DFT results

r²SCAN predicts that Y4Pt5Cu (space group C2/m) has an unscreened plasma frequency of 3.26 eV, an rms Fermi velocity ⟨v_F²⟩^(1/2) of 4.58 ×10⁵ m/s, a ρ·λ of 22.6 ×10⁻¹⁶ Ω m², a minimum plasma frequency of 2.63 eV, a plasma frequency along the direction where it is highest of 3.58 eV and a ρλ product along the best axis of 18.8 ×10⁻¹⁶ Ω m².
r²SCAN predicts that Sr3PtIn3 (space group C2/m) has a shear modulus G of 17.0 GPa, a Young's modulus (Y) of 44.2 GPa, a Poisson's ratio ν of 0.30, a crystallographic density Dx of 6.13 g/cc, a bulk modulus (K) of 37.2 GPa and a Ranganathan–Ostoja-Starzewski anisotropy index of 1.4.
r²SCAN gives Sr2Au2Ga (space group C2/c) a density of states at the Fermi energy of 0.64 per eV per atom.
r²SCAN+rVV10 predicts that Cs3CeTh2Se6 (space group C2/m) has a local magnetic moment on Ce of 1.13 μ_B and a local magnetic moment on Th of 0.07 μ_B.
r²SCAN predicts that La3YZr4O14 (space group R-3m) has a dNN(Zr–O) of 2.10 Å, a dNN(Y–O) of 2.21 Å and a dNN(La–O) of 2.36 Å.
r²SCAN predicts that LiNb2O5 (space group Cmcm) has a Nb 4d projected DOS at the Fermi level (states/eV per Nb atom) of 0.48 and an O 2p projected DOS at the Fermi level (states/eV per O atom) of 0.027.
r²SCAN+rVV10 shifted to the HSE06 gap predicts that C7H8BNO2 (space group P2_12_12_1) has a photon energy hν at the 1 per micron onset of direct absorption of 4.71 eV, a computed absorption threshold measured from the band-gap energy of 0.04 eV, a photon energy hν at the 10 per micron onset of direct absorption of 5.66 eV, a direct absorption coefficient at 589 nm of 0.00 per μm and a theoretical maximum power conversion efficiency of a 0.5 μm thick solar cell from direct absorption of 0.0 %.
r²SCAN gives DyNiGe (space group Pnma) a reflectivity at 450 nm of 40 %, a reflectivity at 550 nm of 43 %, a reflectivity at 633 nm of 46 % and a reflectivity at 650 nm of 47 %.